Computed values

With HSE06, we obtain for a $\mathrm{F_{O}}$-$\mathrm{Ca_{Y}}$ pair in C-type Y$_{2}$O$_{3}$ (charge -1, spin 1/2, on the Y site with 6 O at a mean 2.28 Å, about C1 symmetry, nucleus: Y with 6 O at 2.27 to 2.34 Å, 3.83 Å from the atom with the most spin) (remark: hardly checked against measurements for such a metal; the orbital term is left out, and may be large; the isotropic part lacks core polarization) an yttrium-89 principal hyperfine coupling closest to zero of -24.1 MHz, an intermediate-magnitude principal component of A(⁸⁹Y) of -24.2 MHz and a largest-magnitude principal value of the ⁸⁹Y hyperfine tensor of -28.2 MHz.

With HSE06, we obtain for a $\mathrm{Y_{Zr}}$-$\mathrm{Y_{Zr}}$ pair in ordered Hf$_{0.5}$Zr$_{0.5}$O$_{2}$ (space group Pc, #7) (polar orthorhombic phase, Hf and Zr in alternate (001) planes, charge -1, spin 1/2, about C1 symmetry, nucleus: Y with 8 O at 2.15 to 3.05 Å, part of the defect, 2.4 Å from the atom with the most spin) (remark: this charge is never the stable one; the isotropic part lacks core polarization) an yttrium-89 principal hyperfine coupling closest to zero of 0.00 MHz, an intermediate-magnitude principal component of A(⁸⁹Y) of 1.71 MHz and a largest-magnitude principal value of the ⁸⁹Y hyperfine tensor of 1.84 MHz.